crystal	theory	remark	ΔE_form [eV atom⁻¹]
a-Te-Ge-Se-Si (18 at.% Ge, 13.1 at.% Se and 9 at.% Si, balance Te)	r2SCAN+D3	a learned potential made the glass	-0.0176
amorphous aluminum silicon lanthanum oxide (Al0.5Si0.26La0.24O1.63)	r2SCAN meta-GGA	a learned potential made the glass	-3.243
amorphous aluminum silicon magnesium oxide (Al0.71Si0.2Mg0.09O1.555)	r2SCAN meta-GGA	a learned potential made the glass	-3.064
a-Se-Ge-Ga-S (20 at.% Ge, 13 at.% Ga and 10.7 at.% S, balance Se)	r2SCAN+D3	a learned potential made the glass	-0.306
a-La19.5Si19.1Ti2O35.7N23.8	r2SCAN meta-GGA	a learned potential made the glass	-2.551
amorphous silicon aluminum lanthanum oxide (Si0.68Al0.2La0.12O1.84)	r2SCAN meta-GGA	a learned potential made the glass	-3.048
amorphous Si18As7Se40.5S34.5	r2SCAN+D3	a learned potential made the glass	-0.278
amorphous Si15Se57.8Te27.2	r2SCAN+D3	a learned potential made the glass	-0.124
amorphous silicon yttrium tantalum oxide (Si0.39Y0.39Ta0.22O1.915)	r2SCAN meta-GGA	a learned potential made the glass	-3.271
a-Se-Ge-Si (22 at.% Ge and 18 at.% Si, balance Se)	r2SCAN+D3	a learned potential made the glass	-0.282
amorphous Al56Si44 oxynitride with 34% N	r2SCAN meta-GGA	a learned potential made the glass	-2.322
a-Te-As-Ge-Si-Se (30 at.% As, 18 at.% Ge, 10 at.% Si and 7.6 at.% Se, balance Te)	r2SCAN+D3	a learned potential made the glass	0.0370